4H-SiC (space group P6₃mc) in which In replaces 6.25% of the C atoms (3.0×10²¹ cm⁻³), neutral dopant in a periodic supercell, hexagonal site with 4 Si neighbors, undoped r2SCAN lattice parameters, 3m site symmetry, without SOC
functional: HSE06 on r²SCAN geometries
remark: not checked against measurements; another form is close in energy, and other methods may prefer it
computed mean energy of the third-lowest majority-spin impurity band in the gap (above the valence band edge): 2.66 eV
computed bottom of the third-lowest majority-spin impurity band in the gap (above the valence band edge): 2.30 eV
computed top of the third-lowest majority-spin impurity band in the gap (above the valence band edge): 3.63 eV
filling of the third-lowest majority-spin impurity band in the gap: 78 %
share on In of the third-lowest majority-spin impurity band in the gap: 31 %
share on In's neighbors of the third-lowest majority-spin impurity band in the gap: 26 %